First-principles data

Crystal & Symmetry & System & Method & Remark & Result & expt. \\
\hline
HfRu$_2$Ga & P4/mmm, No. 123 & - & optB88-vdW & - & average volume per atom 15 Å³/atom & - \\
CdZn$_2$SeTe$_2$ & P2, No. 3 & - & GGA-PBEsol & - & G$_H$ 25.03 GPa; aggregate Young's modulus Y (VRH) 65.47 GPa; ν$_H$ 0.308; polycrystalline longitudinal sound velocity 3.758 km/s; S-wave velocity of the polycrystalline material 1.979 km/s & - \\
ScWV$_4$ & F$\bar{4}$3m, No. 216 & - & GGA-PBEsol & - & G$_H$ 18.39 GPa; aggregate Young's modulus Y (VRH) 53.34 GPa; elastic tensor component C$_{11}$ 197.6 GPa; elastic tensor component C$_{12}$ 168.4 GPa; elastic tensor component C$_{44}$ 21.46 GPa; ν$_H$ 0.450 & - \\
PB3O6 & C2 & - & r2SCAN meta-GGA & - & ΔH$_f$ -2.3 eV/atom & - \\
TaRu2Cu & Fm-3m & - & PET-OMAD-S (machine-learned potential) & - & G$_H$ 73.07 GPa; aggregate Young's modulus Y (VRH) 199.0 GPa; elastic tensor component C$_{11}$ 283.0 GPa; elastic tensor component C$_{12}$ 219.1 GPa; elastic tensor component C$_{44}$ 125.9 GPa; ν$_H$ 0.362 & - \\
tetragonal BeAg2TiSe4 & I-4 & - & CAM-B3LYP & - & calculated lowest direct band-gap energy E$_{dir}$ 5.110 eV & - \\
CuRhAl$_2$ & P4/mmm, No. 123 & - & WC & - & mean density of states in a window of roughly ±0.4 eV centred on E$_F$ 0.363 states/eV per atom & - \\
LaPtInGa$_2$ & F222, No. 22 & - & MACE-MPA-0 (machine-learned potential) & - & highest Γ-point phonon frequency of the simulation cell 227.3 cm^-1 & - \\
Ag2Cd2I5Cl & Cm & - & r2SCAN meta-GGA & - & electron effective mass 0.28 m_e & - \\
MgThI2Br4 & C2/m & - & rVV10 & - & average volume per atom 37 Å³/atom & - \\
K$_2$BeGeTe$_4$ & I$\bar{4}$, No. 82 & (001) plane strained biaxially by +2% & r2SCAN meta-GGA & - & a 7.910 Å; c 8.779 Å; mass density 4.053 g cm⁻³; nearest-neighbor distance averaged over all atoms 2.771 Å; shortest Te nearest-neighbour distance 2.469 Å; distance from tellurium to the furthest atom in its first coordination sphere 2.631 Å & - \\
AlNbO$_4$ & I$\bar{4}$m2, No. 119 & - & HSE06 hybrid DFT & - & calculated lowest direct band-gap energy E$_{dir}$ 3.237 eV & - \\
LaSc$_3$N$_4$ & P4/mmm, No. 123 & - & r2SCAN meta-GGA & - & ΔH$_f$ -1.8 eV/atom & - \\
WFeCoSi & F$\bar{4}$3m, No. 216 & - & HSE06 hybrid DFT & - & calculated band gap E$_g$ 0.0 eV & - \\
ordered ScSi$_{0.5}$Ge$_{0.5}$ & Pm, No. 6 & - & GGA-PBEsol & - & mean density of states in a window of roughly ±0.4 eV centred on E$_F$ 0.517 states/eV per atom; highest Γ-point phonon frequency of the simulation cell 358.8 cm^-1; excess enthalpy over a mechanical mixture of Cmcm ScSi and Cmcm ScGe 7.411 meV atom⁻¹ & - \\
Mn$_4$Pd$_3$Pt & P4/mmm, No. 123 & - & PBEsol+DMFT & not the ground state & maximum long-time d-shell magnetic moment in the paramagnetic phase 3.998 μ_B; largest instantaneous d-shell magnetic moment 4.084 μ_B & - \\
InSb-IV & Cmcm, No. 63 & under uniaxial strain of +2.4% in the [100] direction & GGA-PBEsol & - & distance from indium to the furthest atom in its first coordination sphere 3.524 Å; avg. transverse strain ε$_T$ -0.155 % & - \\
SrOs$_2$O$_6$ & P$\bar{3}$1m, No. 162 & (0001) plane strained biaxially by +1% & r2SCAN meta-GGA & - & ΔE vs. the undeformed cell 2.415 meV atom⁻¹; average of the two in-plane principal stresses (tension taken as positive) 2.816 GPa & - \\
Mg$_2$ZnSn$_3$O$_6$ & Fmm2, No. 42 & - & r2SCAN meta-GGA & - & low-frequency dielectric constant 9 & - \\
MgCdZn$_2$Te$_3$S & Cm, No. 8 & - & DD-RSH-CAM & - & calculated band gap E$_g$ 2.0 eV & - \\
Li$_2$SnSe$_3$ & Imm2, No. 44 & - & SevenNet-0 (machine-learned potential) & - & bulk modulus 25 GPa & - \\
Ga$_3$AsSb$_2$ & P6$_3$mc, No. 186 & - & r2SCAN meta-GGA & - & mass density 5.447 g cm⁻³; nearest-neighbor distance averaged over all atoms 2.555 Å; a 4.218 Å; c 20.88 Å; avg. NN distance at the Ga site (4 neighbors) 2.593 Å & - \\
ordered AlP$_{0.75}$As$_{0.25}$ & R$\bar{3}$m, No. 166 & - & HSE06 hybrid DFT & without LO-TO splitting & highest phonon wavenumber at q = 0 (without LO–TO splitting) 388 cm^-1 & - \\
RbVOBr3Cl & P1 & - & DD-PBE0+SOC & - & calculated lowest direct band-gap energy E$_{dir}$ 2.733 eV & - \\
AgInSiS$_4$ & I$\bar{4}$, No. 82 & - & GGA-PBEsol & - & average volume per atom 22 Å³/atom & - \\
wurtzite BP & P63mc & +3% uniaxial strain along [11-20], other dimensions held & rSCAN & - & calculated band gap E$_g$ 0.9 eV & unstrained BP (zinc blende, F-43m): band gap = 2.0 eV \\
tetragonal LuSb2O4Cl & P4/mmm & - & HSE06 hybrid DFT & - & calculated band gap E$_g$ 1.8 eV & - \\
InAl$_3$N$_2$As$_2$ & P3m1, No. 156 & - & HSE12s & - & elastic-constant Debye temperature T$_D$ 413.7 K & - \\
ZrNb$_2$Pt & P4$_2$/mmc, No. 131 & - & r2SCAN meta-GGA & - & room-temperature resistivity 39 micro-ohm cm & - \\
Bi$_2$O$_2$S & Fmmm, No. 69 & - & r2SCAN meta-GGA & - & average volume per atom 18 Å³/atom & - \\
NaAgYInI$_6$ & R3, No. 146 & (0001)-plane biaxial strain: +2%, cell clamped out of plane & rev-vdW-DF2 & - & calculated lowest direct band-gap energy E$_{dir}$ 2.506 eV & - \\
CaYPd$_6$Au$_4$ & Immm, No. 71 & - & MACE-MPA-0 (machine-learned potential) & - & G$_H$ 42.94 GPa; aggregate Young's modulus Y (VRH) 114.1 GPa; highest Γ-point phonon frequency of the simulation cell 229.6 cm^-1; ν$_H$ 0.329; polycrystalline longitudinal sound velocity 3.887 km/s; S-wave velocity of the polycrystalline material 1.965 km/s & - \\